Relaxed structures from a DFT study of these cases:
- Sb in place of one Ti atom in the top plane of the Si/Ti-terminated C54-TiSi2(131) surface; axes a < b < c
- Sb in place of one Ti atom 0.6 Å below the Si/Ti-terminated C54-TiSi2(131) surface; axes a < b < c
- Sb in place of one Ti atom 2.8 Å below the Si/Ti-terminated C54-TiSi2(131) surface; axes a < b < c
- Sb in place of one Ti atom 4.6 Å below the Si/Ti-terminated C54-TiSi2(131) surface; axes a < b < c

They can include metastable forms, forms that only their symmetry keeps from distorting, and reference structures, such as a clean host or a free molecule. Many lattices were held, and may come from another functional. Learned potentials proposed many of the starting structures, and made any amorphous part.

A slab (1 Sb, 40 Si and 19 Ti atoms), relaxed in rev-vdW-DF2 with the first 18 atoms held:
60
Lattice="8.3057 0 0 -4.139 8.8658 0 0 0 23.3" pbc="T T F"
Si -1.577 3.965 5.5
Si 1.216 3.954 5.54
Ti 3.972 3.96 5.52
Ti -2.25 8.393 5.52
Si 0.507 8.398 5.5
Si 3.299 8.387 5.54
Si 0.493 1.588 6.075
Si 3.285 1.577 6.115
Ti 6.042 1.582 6.095
Ti -0.18 6.015 6.095
Si 2.576 6.021 6.075
Si 5.368 6.01 6.115
Ti -0.194 3.316 7.821
Si 2.562 3.321 7.801
Si 5.355 3.31 7.841
Si -0.868 7.743 7.841
Ti 1.889 7.749 7.821
Si 4.646 7.754 7.801
Si 4.607 0.958 8.319
Si -1.609 5.388 8.323
Ti 1.863 0.941 8.36
Si 7.423 0.933 8.373
Si 1.2 5.359 8.387
Ti 3.952 5.37 8.381
Si 1.175 2.669 10.125
Ti 3.949 2.689 10.104
Si 6.713 2.667 10.075
Ti -2.274 7.1 10.105
Si 0.485 7.091 10.09
Si 3.257 7.087 10.135
Si 0.458 0.3 10.629
Si 3.249 0.305 10.66
Ti 6.01 0.285 10.681
Ti -0.208 4.728 10.706
Si 2.54 4.744 10.705
Si 5.346 4.73 10.686
Ti -0.191 2.014 12.417
Si 2.542 2.037 12.367
Si 5.357 2.013 12.412
Si 4.642 6.436 12.438
Si -0.866 6.445 12.472
Ti 1.857 6.468 12.499
Si 0.334 8.575 12.795
Ti -2.305 8.529 12.937
Si 3.351 8.511 12.909
Si -1.616 4.077 12.962
Ti 3.954 4.059 12.959
Si 1.231 4.042 13.107
Si 6.607 1.644 14.502
Si 0.264 5.81 14.601
Ti 3.96 1.435 14.651
Ti -2.241 5.866 14.675
Si 1.233 1.4 14.759
Si 3.554 5.634 14.886
Ti -0.222 3.453 15.298
Si 2.509 3.491 15.31
Si -3.572 7.952 15.274
Si 5.238 3.584 15.364
Sb 1.887 7.932 15.379
Si -1.171 8.086 15.389

A slab (1 Sb, 40 Si and 19 Ti atoms), relaxed in rev-vdW-DF2 with the first 18 atoms held:
60
Lattice="8.3057 0 0 -4.139 8.8658 0 0 0 23.3" pbc="T T F"
Si -1.577 3.965 5.5
Si 1.216 3.954 5.54
Ti 3.972 3.96 5.52
Ti -2.25 8.393 5.52
Si 0.507 8.398 5.5
Si 3.299 8.387 5.54
Si 0.493 1.588 6.075
Si 3.285 1.577 6.115
Ti 6.042 1.582 6.095
Ti -0.18 6.015 6.095
Si 2.576 6.021 6.075
Si 5.368 6.01 6.115
Ti -0.194 3.316 7.821
Si 2.562 3.321 7.801
Si 5.355 3.31 7.841
Si -0.868 7.743 7.841
Ti 1.889 7.749 7.821
Si 4.646 7.754 7.801
Si 4.61 0.957 8.32
Si -1.612 5.386 8.327
Ti 1.865 0.94 8.365
Si 7.426 0.932 8.386
Si 1.199 5.363 8.384
Ti 3.955 5.374 8.382
Si 1.181 2.655 10.127
Ti 3.952 2.678 10.094
Si 6.699 2.674 10.084
Ti -2.277 7.098 10.108
Si 0.48 7.1 10.078
Si 3.27 7.099 10.151
Si 0.465 0.296 10.664
Si 3.27 0.289 10.701
Ti 6 0.305 10.671
Ti -0.207 4.725 10.696
Si 2.561 4.726 10.674
Si 5.337 4.726 10.726
Ti -0.238 1.986 12.433
Si 2.573 2.049 12.362
Si 5.339 2.028 12.445
Ti 1.826 6.442 12.376
Si -0.864 6.449 12.453
Si 4.618 6.487 12.454
Si 3.247 8.488 12.943
Si 0.45 8.566 12.899
Si 1.214 4.018 13.001
Si -1.613 4.071 12.989
Ti -2.258 8.52 12.971
Ti 3.945 4.119 13.089
Si 1.238 1.55 14.556
Si 0.481 5.785 14.609
Si 6.623 1.339 14.714
Ti 3.884 1.45 14.72
Ti -2.24 5.851 14.676
Si 3.025 5.998 14.688
Ti -0.238 3.461 15.244
Si 5.364 3.466 15.328
Si 2.474 3.566 15.278
Si -0.43 7.876 15.262
Si -2.692 8.299 15.596
Sb 3.107 8.096 16.42

A slab (1 Sb, 40 Si and 19 Ti atoms), relaxed in rev-vdW-DF2 with the first 18 atoms held:
60
Lattice="8.3057 0 0 -4.139 8.8658 0 0 0 23.3" pbc="T T F"
Si -1.577 3.965 5.5
Si 1.216 3.954 5.54
Ti 3.972 3.96 5.52
Ti -2.25 8.393 5.52
Si 0.507 8.398 5.5
Si 3.299 8.387 5.54
Si 0.493 1.588 6.075
Si 3.285 1.577 6.115
Ti 6.042 1.582 6.095
Ti -0.18 6.015 6.095
Si 2.576 6.021 6.075
Si 5.368 6.01 6.115
Ti -0.194 3.316 7.821
Si 2.562 3.321 7.801
Si 5.355 3.31 7.841
Si -0.868 7.743 7.841
Ti 1.889 7.749 7.821
Si 4.646 7.754 7.801
Si 4.609 0.956 8.323
Si -1.609 5.389 8.323
Ti 1.863 0.937 8.363
Si 7.424 0.932 8.379
Si 1.197 5.363 8.383
Ti 3.951 5.374 8.373
Si 1.179 2.661 10.124
Ti 3.953 2.674 10.103
Si 6.719 2.666 10.079
Ti -2.277 7.101 10.104
Si 0.486 7.098 10.092
Si 3.262 7.095 10.136
Si 0.449 0.293 10.673
Si 3.272 0.284 10.698
Ti 6.007 0.295 10.673
Ti -0.199 4.729 10.698
Si 2.553 4.727 10.677
Si 5.35 4.718 10.702
Si 2.548 2.046 12.328
Si 5.324 2.026 12.381
Ti 1.84 6.446 12.423
Si 4.63 6.455 12.39
Ti -0.212 2.002 12.46
Si -0.875 6.451 12.469
Ti -2.313 8.529 12.936
Si -1.612 4.062 12.974
Ti 3.953 4.085 12.999
Si 0.435 8.524 12.981
Si 3.266 8.485 13.046
Si 1.218 4.046 13.06
Si 6.52 1.395 14.639
Si 0.407 5.875 14.633
Si 1.309 1.472 14.657
Ti 3.913 1.456 14.65
Ti -2.232 5.816 14.687
Si 3.212 5.926 14.657
Ti -0.215 3.399 15.242
Si -3.571 7.901 15.205
Si 5.337 3.483 15.309
Si 2.577 3.578 15.267
Si -1.008 8.006 15.302
Sb -0.378 0.906 16.835

A slab (1 Sb, 40 Si and 19 Ti atoms), relaxed in rev-vdW-DF2 with the first 18 atoms held:
60
Lattice="8.3057 0 0 -4.139 8.8658 0 0 0 23.3" pbc="T T F"
Si -1.577 3.965 5.5
Si 1.216 3.954 5.54
Ti 3.972 3.96 5.52
Ti -2.25 8.393 5.52
Si 0.507 8.398 5.5
Si 3.299 8.387 5.54
Si 0.493 1.588 6.075
Si 3.285 1.577 6.115
Ti 6.042 1.582 6.095
Ti -0.18 6.015 6.095
Si 2.576 6.021 6.075
Si 5.368 6.01 6.115
Ti -0.194 3.316 7.821
Si 2.562 3.321 7.801
Si 5.355 3.31 7.841
Si -0.868 7.743 7.841
Ti 1.889 7.749 7.821
Si 4.646 7.754 7.801
Si 4.606 0.957 8.315
Si -1.611 5.39 8.328
Ti 1.864 0.941 8.363
Si 7.421 0.932 8.378
Si 1.196 5.369 8.378
Ti 3.949 5.374 8.356
Si 1.182 2.663 10.135
Ti 3.964 2.668 10.11
Si 6.713 2.671 10.098
Ti -2.274 7.102 10.117
Si 0.469 7.096 10.082
Si 3.289 7.09 10.136
Si 2.559 4.727 10.626
Si 0.472 0.307 10.669
Si 3.244 0.295 10.673
Ti 6.003 0.293 10.666
Ti -0.209 4.728 10.715
Si 5.356 4.725 10.724
Ti -0.214 2.031 12.448
Si 2.574 2.022 12.385
Si 5.362 2.016 12.45
Ti 1.853 6.448 12.352
Si 4.608 6.467 12.399
Si -0.873 6.474 12.475
Ti 3.912 4.076 12.924
Si 0.468 8.528 12.915
Si 3.231 8.492 12.945
Si 1.24 4.04 13.017
Si -1.629 4.133 13.029
Ti -2.307 8.555 13.031
Si 0.423 5.783 14.588
Si 3.117 5.758 14.636
Ti 3.978 1.361 14.689
Si 6.598 1.437 14.665
Si 1.259 1.532 14.695
Si 5.356 3.739 15.082
Si 4.424 8.044 15.052
Si -0.933 7.728 15.165
Ti 1.795 7.841 15.167
Ti -0.271 3.467 15.282
Si 2.672 3.457 15.411
Sb -1.778 5.466 16.725

A slab (1 Sb, 40 Si and 19 Ti atoms), relaxed in rev-vdW-DF2 with the first 18 atoms held:
60
Lattice="8.3057 0 0 -4.139 8.8658 0 0 0 23.3" pbc="T T F"
Si -1.577 3.965 5.5
Si 1.216 3.954 5.54
Ti 3.972 3.96 5.52
Ti -2.25 8.393 5.52
Si 0.507 8.398 5.5
Si 3.299 8.387 5.54
Si 0.493 1.588 6.075
Si 3.285 1.577 6.115
Ti 6.042 1.582 6.095
Ti -0.18 6.015 6.095
Si 2.576 6.021 6.075
Si 5.368 6.01 6.115
Ti -0.194 3.316 7.821
Si 2.562 3.321 7.801
Si 5.355 3.31 7.841
Si -0.868 7.743 7.841
Ti 1.889 7.749 7.821
Si 4.646 7.754 7.801
Si 4.61 0.96 8.31
Si -1.611 5.39 8.33
Ti 1.867 0.941 8.363
Si 7.421 0.933 8.376
Si 1.202 5.365 8.381
Ti 3.946 5.376 8.364
Si 1.198 2.661 10.13
Ti 3.958 2.669 10.107
Si 6.706 2.662 10.092
Ti -2.293 7.104 10.102
Si 0.491 7.091 10.081
Si 3.294 7.098 10.154
Si 0.468 0.308 10.663
Si 3.26 0.29 10.657
Ti 6.012 0.287 10.668
Ti -0.214 4.72 10.705
Si 2.573 4.747 10.657
Si 5.35 4.718 10.703
Si -0.897 6.508 12.335
Ti -0.227 2.016 12.426
Si 2.612 2.045 12.37
Si 5.396 2.029 12.434
Si 4.625 6.436 12.368
Ti 1.842 6.454 12.45
Si 1.175 4.019 12.889
Si -1.65 4.155 13.018
Si 3.304 8.445 13.024
Ti -2.285 8.557 12.984
Si 0.47 8.55 12.952
Ti 3.935 4.076 13.118
Si 1.31 1.563 14.593
Si -0.057 5.982 14.588
Si 6.689 1.4 14.662
Ti 4.058 1.501 14.658
Si 2.199 5.229 14.823
Ti -0.124 3.557 15.234
Si 5.592 3.754 15.196
Ti 1.856 7.79 15.166
Si -3.762 8.255 15.17
Si -0.886 8.108 15.255
Si 2.522 3.108 15.911
Sb 4.242 6.037 16.441

A slab (1 Sb, 40 Si and 19 Ti atoms), relaxed in rev-vdW-DF2 with the first 18 atoms held:
60
Lattice="8.3057 0 0 -4.139 8.8658 0 0 0 23.3" pbc="T T F"
Si -1.577 3.965 5.5
Si 1.216 3.954 5.54
Ti 3.972 3.96 5.52
Ti -2.25 8.393 5.52
Si 0.507 8.398 5.5
Si 3.299 8.387 5.54
Si 0.493 1.588 6.075
Si 3.285 1.577 6.115
Ti 6.042 1.582 6.095
Ti -0.18 6.015 6.095
Si 2.576 6.021 6.075
Si 5.368 6.01 6.115
Ti -0.194 3.316 7.821
Si 2.562 3.321 7.801
Si 5.355 3.31 7.841
Si -0.868 7.743 7.841
Ti 1.889 7.749 7.821
Si 4.646 7.754 7.801
Si 4.603 0.957 8.305
Si -1.599 5.383 8.326
Ti 1.857 0.946 8.35
Si 7.423 0.931 8.375
Si 1.206 5.362 8.368
Ti 3.952 5.38 8.408
Si 0.483 7.104 10.029
Ti 3.967 2.64 10.14
Si 6.754 2.66 10.114
Ti -2.299 7.076 10.096
Si 3.285 7.141 10.132
Si 1.197 2.642 10.202
Si 3.285 0.216 10.613
Si 2.534 4.702 10.554
Si 0.481 0.298 10.669
Ti 6.001 0.31 10.669
Ti -0.184 4.728 10.698
Si 5.38 4.681 10.703
Si 2.608 1.92 12.234
Si -1.057 6.411 12.391
Si 4.69 6.393 12.394
Ti -0.171 1.941 12.521
Si 5.381 1.978 12.486
Si 0.447 8.506 12.869
Si -1.524 4.017 13.007
Ti 4.011 4.018 13.015
Sb 1.706 5.696 13.007
Si 3.179 8.428 12.954
Ti -2.318 8.473 13.021
Si 1.627 3.264 13.853
Ti 3.792 1.359 14.628
Si 6.51 1.257 14.729
Ti -2.314 5.687 14.699
Si 1.063 1.126 15.083
Ti 1.796 7.632 15.054
Si 4.389 7.654 15.066
Si -0.815 7.771 15.1
Si 5.223 3.377 15.283
Ti -0.386 3.297 15.361
Si 3.481 5.446 15.426
Si 0.217 5.719 15.607
Si 2.37 3.099 16.093

A slab (1 Sb, 40 Si and 19 Ti atoms), relaxed in rev-vdW-DF2 with the first 18 atoms held:
60
Lattice="8.3057 0 0 -4.139 8.8658 0 0 0 23.3" pbc="T T F"
Si -1.577 3.965 5.5
Si 1.216 3.954 5.54
Ti 3.972 3.96 5.52
Ti -2.25 8.393 5.52
Si 0.507 8.398 5.5
Si 3.299 8.387 5.54
Si 0.493 1.588 6.075
Si 3.285 1.577 6.115
Ti 6.042 1.582 6.095
Ti -0.18 6.015 6.095
Si 2.576 6.021 6.075
Si 5.368 6.01 6.115
Ti -0.194 3.316 7.821
Si 2.562 3.321 7.801
Si 5.355 3.31 7.841
Si -0.868 7.743 7.841
Ti 1.889 7.749 7.821
Si 4.646 7.754 7.801
Ti 1.866 0.935 8.344
Si 4.603 0.955 8.316
Si -1.609 5.397 8.321
Si 7.424 0.932 8.368
Si 1.212 5.363 8.394
Ti 3.949 5.378 8.388
Si 1.221 2.651 10.122
Ti 3.955 2.654 10.117
Si 6.721 2.671 10.074
Ti -2.293 7.102 10.119
Si 0.492 7.101 10.075
Si 3.257 7.107 10.156
Si 0.457 0.314 10.642
Si 3.278 0.265 10.706
Ti 6 0.318 10.66
Ti -0.198 4.717 10.651
Si 5.361 4.703 10.674
Si 2.532 4.76 10.733
Ti -0.247 2.039 12.389
Si 2.54 2.03 12.373
Si 5.355 1.999 12.432
Si 4.653 6.399 12.372
Si -0.847 6.47 12.4
Si 1.213 4.069 12.786
Si -1.57 4.169 12.91
Si 3.141 8.442 12.911
Ti 3.997 4.027 12.986
Ti -2.305 8.472 12.962
Si 0.567 8.464 12.981
Si 1.127 1.4 14.529
Sb 2.439 5.618 14.536
Si 6.72 1.424 14.679
Ti 3.862 1.51 14.668
Ti -2.317 5.884 14.708
Si 5.59 3.449 15.145
Ti -0.135 3.607 15.144
Si 4.431 7.985 15.076
Si -0.887 8.007 15.191
Ti 1.763 8.047 15.353
Si 0.035 6.05 15.944
Si 3.585 3.897 16.146
Si 1.888 2.313 16.507

A slab (1 Sb, 40 Si and 19 Ti atoms), relaxed in rev-vdW-DF2 with the first 18 atoms held:
60
Lattice="8.3057 0 0 -4.139 8.8658 0 0 0 23.3" pbc="T T F"
Si -1.577 3.965 5.5
Si 1.216 3.954 5.54
Ti 3.972 3.96 5.52
Ti -2.25 8.393 5.52
Si 0.507 8.398 5.5
Si 3.299 8.387 5.54
Si 0.493 1.588 6.075
Si 3.285 1.577 6.115
Ti 6.042 1.582 6.095
Ti -0.18 6.015 6.095
Si 2.576 6.021 6.075
Si 5.368 6.01 6.115
Ti -0.194 3.316 7.821
Si 2.562 3.321 7.801
Si 5.355 3.31 7.841
Si -0.868 7.743 7.841
Ti 1.889 7.749 7.821
Si 4.646 7.754 7.801
Si 7.508 0.927 8.193
Si 4.517 0.993 8.167
Si -1.611 5.404 8.34
Ti 1.864 0.949 8.412
Si 1.229 5.345 8.389
Ti 3.965 5.358 8.377
Si 6.691 2.919 9.957
Si 0.449 7.061 9.999
Si 1.175 2.714 10.144
Ti 3.993 2.703 10.12
Ti -2.253 7.174 10.121
Si 3.336 7.006 10.165
Si 2.541 4.745 10.695
Si 0.626 0.39 10.775
Si 3.131 0.39 10.75
Ti -0.182 4.775 10.754
Si 5.337 4.809 10.77
Sb 6.037 0.457 10.851
Si 4.636 6.602 12.425
Si 2.583 2.137 12.485
Si -0.873 6.523 12.461
Ti 1.926 6.542 12.479
Ti -0.198 2.115 12.552
Si 5.358 2.219 12.747
Si -1.614 4.215 12.987
Ti 3.915 4.239 13.008
Si 1.215 4.167 13.119
Ti -2.256 8.625 13.081
Si 0.378 8.442 13.284
Si 3.448 8.534 13.432
Ti 3.935 1.493 14.741
Ti -2.237 5.93 14.727
Si 6.578 1.522 14.819
Si 3.37 5.937 14.834
Si 0.399 5.979 14.765
Si 1.249 1.501 14.872
Ti -0.267 3.55 15.268
Si 2.527 3.613 15.319
Si 5.212 3.644 15.335
Si -0.939 8.042 15.45
Ti 1.86 7.952 15.38
Si -3.672 7.984 15.513
